Calculated properties

When Zn2Ir4TiHf (I-4m2, #119) is calculated with MACE-MPA-0 (machine-learned potential), the volume is 14.9 Å³ per atom.